hydroxylated wurtzite ZnO(0001) with a bridging OH density of 5.6 × 10¹⁴ cm⁻², surface Zn atom (bonded to 4 O; 1.3 Å below the adsorbate-free surface's top heavy atom; one of 2 alike) beside reacted iPrOH (split into C3H7O (on Zn) and H (on O)), coverage 0.92 per nm² by r2SCAN+rVV10 (remark: the slab has an unscreened polarization field; other products may be lower) -> shortest bond length Zn-O 1.96 Å, longest bond length Zn-O 2.11 Å